Computed values

1. tetragonal ErAsO₄ (#141): DFT (r2SCAN) density ρ 6.64 g/cm³, signed distance to the hull of all other phases (positive above) -286 meV per atom
2. orthorhombic Sr₂Fe₂O₅ (#69): r²SCAN+U density ρ 4.94 g/cm³, signed distance to the hull of all other phases (positive above) 27 meV per atom
3. tetragonal BaGd₂MgO₅ (#127): DFT (r2SCAN) density ρ 7.28 g/cm³, signed distance to the hull of all other phases (positive above) 135 meV per atom, cohesive energy per atom 6.11 eV per atom
4. Hf2Zr2N3 (C2/m): r²SCAN+rVV10 density ρ 10.26 g/cm³, signed distance to the hull of all other phases (positive above) 31 meV per atom, cohesive energy per atom 7.43 eV per atom, D(EF) 0.35 per eV per atom